r²SCAN run on Na2MgSnSe4 [I-4], at 2 GPa (remark: without LO-TO splitting) finished: highest zone-center phonon = 327 cm⁻¹
rSCAN run on Be3HgS2Se2 [Pmm2] finished: volume = 18.3 Å³ per atom
r²SCAN run on ZrCaP2O8 [C2/m], constrained to the SrZrP2O8 lattice (remark: without LO-TO splitting) finished: highest zone-center phonon = 1190 cm⁻¹
HSE06 run on LaOBr [P4/nmm] (remark: doubtful: it relaxed to a cell whose proportions differ from the given one's by over 8%) finished: lowest optical phonon at the zone centre (negative if imaginary) = 74.44 cm⁻¹
SevenNet-l3i5 (machine-learned potential) run on MgSn2Pb2Te5 [R3m] (remark: without LO-TO splitting) finished: highest zone-center phonon = 173 cm⁻¹
mBEEF run on NbTi3CN3 [P4/mmm] finished: formation energy = -1.45 eV per atom
r²SCAN run on BiNa2CsBr6 [R3] finished: density = 4.058 g/cm³, mean distance to the nearest neighbour = 2.963 Å, lattice constant a = 7.666 Å, lattice constant c = 20.92 Å, mean distance from the Cs site to its 6 nearest neighbours = 3.677 Å
PBEsol+D3(BJ)-ATM run on Ga2MgSe4 [P-42m] finished: lowest optical phonon at the zone centre (negative if imaginary) = 71.82 cm⁻¹, mean electronic relative permittivity = 7.155, long-wavelength refractive index (mean over directions) = 2.675
PET-OMAD-S (machine-learned potential) run on ZnSiSb2 [I-42d] (remark: without LO-TO splitting) finished: highest zone-center phonon = 336 cm⁻¹
SevenNet-0 (machine-learned potential) run on InSrGe [C2/m] (remark: without LO-TO splitting) finished: highest zone-center phonon = 128 cm⁻¹
AM05 run on SrLiP [P-6m2], +2.4% (11-20) biaxial strain (remark: without LO-TO splitting) finished: highest zone-center phonon = 434 cm⁻¹
OFR2 run on Mg2NaRbAs2 [P4mm] finished: formation energy = -0.70 eV per atom
r²SCAN run on Sr2SF2 [I4/mmm] finished: highest zone-centre vibration of the computed cell = 335.3 cm⁻¹
r²SCAN run on Ag3TaSe2Te2 [Cmm2] finished: calculated band gap = 1.52 eV
rVV10 run on SnMnCd [P4/nmm] (remark: not the ground state) finished: formation energy = 0.17 eV per atom
LDA run on Zn3Ni2Zr [P6/mmm] finished: volume = 13.4 Å³ per atom
r²SCAN run on RhKSe2 [R-3m] finished: hole mass (harmonic mean over directions) = 1.272 m_e
r²SCAN run on Al7P4As2Sb [R3m] finished: density = 3.100 g/cm³, mean distance to the nearest neighbour = 2.408 Å, lattice constant a = 3.980 Å, mean distance from the Al site to its 4 nearest neighbours = 2.442 Å
PBEsol run on FeNi2CuN [P4/mmm] finished: magnetic moment = 0.57 μB per atom
MACE-MPA-0 (machine-learned potential) run on Ba3Sr2SnS6 [C2] finished: lowest optical phonon at the zone centre (negative if imaginary) = 39.92 cm⁻¹
r²SCAN+SOC run on Ni5Ag [P4/mmm], on the lattice of Pd5Ag (remark: doubtful: a control may not isolate what it is meant to, or may not be quite as described) finished: density of states within about 0.2 eV of the Fermi level = 1.057 states/eV per atom, largest spin moment on one atom = 0.824 μB, largest orbital moment on one atom, in size = 0.067 μB
MACE-MPA-0 (machine-learned potential) run on FeTi4 [I4/m] finished: lowest optical phonon at the zone centre (negative if imaginary) = 82.65 cm⁻¹
PBEsol+SOC run on BaAg2Sn3 [P6/mmm] (remark: doubtful: it includes the strain energy of another functional's geometry) finished: formation energy = -0.33 eV per atom
revPBE0 run on Ba2OTe [P4/nmm] finished: calculated band gap = 3.40 eV; vs measured: optical gap 3.0 eV (approximate value)